Calculated properties

Formula & Symmetry & Case & Functional & Lowest optical phonon at the zone centre (negative if imaginary) [cm⁻¹] \\
\hline
AgF2 & P21/c & +1% biaxial strain in the (001) plane & PET-OMat-S (machine-learned potential) & 58.43 \\
Rh$_5$W & No. 189 & - & PET-OMAD-S (machine-learned potential) & 137.8 \\